Simulation summary

Within DFT-r2SCAN, a Zn atom (bonded to 4 O at 1.91 to 2.07 Å) in a-InGaZnO (In:Ga:Zn = 3:1:1) (sample 1, generated by quenching, no defect introduced) (remark: such values missed their lab check; a learned potential made the glass; the sign means little, as η is near 1) is found to have an electric quadrupole interaction constant C_Q(⁶⁷Zn) of 24.8 MHz and an EFG asymmetry parameter η of 0.98. Within ωB97M-V//ωB97X-D3(BJ), the gas-phase dissociation MoFCl5 → MoCl5 + F (remark: not checked against measurements) is found to have a BDE(0 K) of 2.51 eV. Within DFT (LDA), tetragonal (P42/nmc) Hf0.5Zr0.5O2 with Sn on 6.25% of the cation sites and uncompensated vacancies on 1.56% of the O sites (stress-free, one quasi-random Hf15Zr15Sn2O63 cell) (remark: not checked against measurements) is found to have a pseudocubic lattice parameter, shortest axis of 5.023 Å, an intermediate pseudo-cubic cell parameter of 5.024 Å and a long-axis lattice parameter of the pseudocubic cell of 5.124 Å. Sb substituting for N in β-Si3N4 (charge -1, spin 1/2, on the N site with 3 Si at a mean 1.74 Å, about Cs symmetry, nucleus: N with 3 Si at 1.71 to 1.73 Å, 4.51 Å from the atom with the most spin, mean of 2 alike) was studied in DFT-HSE06 (remark: this charge is never the stable one), where its p-orbital spin population in the atom's PAW sphere equals 0.003 electrons. Within harmonic transition-state theory on optB88-vdW//rev-vdW-DF2, the RhF6* + AlCl3* → RhF5* + AlCl3F* step on the (110) surface of RhAl with mixed Al/Rh termination (remark: the same calculation in rev-vdW-DF2 missed its lab check on barriers; only an estimate, as no saddle converged) is found to have a 300 °C reverse rate constant per site at unit coverages, log10(k/s⁻¹) of -22.4. Within r2SCAN+rVV10, Cu single atom on freestanding graphene with a V_6 hole (one C6 ring removed) edged by 6 substitutional N atoms (remark: not checked against measurements; the atom falls into the opening, which then holds it; leaving the opening costs more) is found to have a through-sheet diffusion barrier from where the atom lands of 0.00 eV. Within rev-vdW-DF2, a single Zn-for-Nb substitution in the uppermost atomic plane of Nb(110) (remark: this method missed its lab check on pure metals) is found to have a formation energy of substitutional Zn on the Nb site (referenced to the elemental solids) of -0.43 eV and an energy of the impurity at this site relative to the same kind of site 4.6 Å deep (negative means more stable here) of -0.45 eV. Within DFT-r2SCAN, an isolated 0.43 nm thick (0001) slab of WC in P-6m2 (3-layer slab, W-terminated on both sides) is found to have a DOS at E_F of 0.180 states/(eV atom). The reaction Ru(CO)3(tmm·H)* + H2 → RuH(CO)3* + tmm·H2 on amorphous TiO2 with 4.1 OH per nm², carrying the product of O-H* + Ru(tmm)(CO)3 → O-Ru(CO)3(tmm·H)* (1.46 nm² cell, gas at 10 Pa) was studied in transition-state theory on ωB97M-V//r2SCAN+rVV10 (remark: not checked against measurements; one patch of a glass that a learned potential made; with estimated vibrations), where its log10 of the net rate per site in s⁻¹ at 150 °C, ignoring competing reactions equals -14.7, its log10 of the net rate per site in s⁻¹ at 250 °C, ignoring competing reactions equals -11.3, its log10 of the net rate per site in s⁻¹ at 350 °C, ignoring competing reactions equals -9.0 and its log10 of the net rate per site in s⁻¹ at 450 °C, ignoring competing reactions equals -7.3. Within DFT-HSE06, Co_S in free-standing monolayer 2H-MoS2 (remark: such sites, shapes and spins missed their lab check) is found to have a d_NN(Co–Mo), q = -1 of 2.62 Å and a Bader charge of Co for the defect in charge state -1 of 0.34 e. the gas-phase reaction SiH3(SMe) → SiH2 + MeSH was studied in PBE0-D3(BJ), where its transition-state imaginary wavenumber (magnitude) equals 805 cm^-1, its TS Si-H bond distance (cleaving bond) equals 1.683 Å, its TS Si-S bond distance (cleaving bond) equals 2.418 Å and its forming S-H bond length in the transition state equals 1.561 Å. A surface O atom (bonded to H and Al, and to Hf of the adsorbate; 0.1 Å below the adsorbate-free surface's top heavy atom) beside the adsorbed product of the step O-H* + HfCl4 → O-HfCl3* + HCl on OH-terminated amorphous Al2O3 (7.2 OH nm⁻²) (adsorbed at an areal density of 0.90/nm²) was studied in r2SCAN+rVV10 (remark: one small patch, and a learned potential made the glass; the surface is metastable, as it has a lower form; the product may have lower forms), where its O–H bond length equals 0.96 Å, its O–Al bond length equals 1.82 Å and its r(O_surf–Hf_ads) equals 2.14 Å.